First-principles data

crystal, space group, case, method, result
In4GaAlAs6, "P3m1, trigonal", (0001)-plane biaxial strain: +2.4%, DFT (LDA), lattice constant a 4.274 Å; lattice constant c 20.17 Å; density 5.234 g/cm³; mean distance to the nearest neighbour 2.544 Å; shortest distance from Al to its first shell of neighbours 2.440 Å; longest distance from Al to its first shell of neighbours 2.557 Å
In2AlAsSb2, Imm2, +3.6% biaxial strain in the (100) plane, DFT-r2SCAN, lattice constant a 4.328 Å; lattice constant b 13.82 Å; lattice constant c 6.480 Å; density 4.927 g/cm³; mean distance to the nearest neighbour 2.676 Å; shortest distance from Al to its first shell of neighbours 2.564 Å
In2AlSb3, P3m1, -, DFT (LDA), lattice constant a 4.469 Å; lattice constant c 10.91 Å; density 5.472 g/cm³; mean distance to the nearest neighbour 2.705 Å; shortest distance from In to its first shell of neighbours 2.757 Å; longest distance from In to its first shell of neighbours 2.785 Å
HfPt5, "F-43m, cubic", external pressure of 10 GPa, DFT-PBE, lattice constant a 7.305 Å; density 19.66 g/cm³; mean distance to the nearest neighbour 2.726 Å; mean distance from the Pt site to its first shell of neighbours 2.774 Å